Calculated properties

## C₄H₆LiN₃O₆ in P1̄, No. 2
r2SCAN+rVV10 results
Bader partial charge averaged over Li sites: 0.91 e
Bader partial charge averaged over C sites: 1.13 e
Bader partial charge averaged over O sites: -1.26 e
Bader partial charge averaged over N sites: -0.53 e
Bader partial charge averaged over H sites: 0.62 e

## Ac₂ZnCoO₆ in Fm3̄m, No. 225
r2SCAN+U results
calculated band gap: 1.08 eV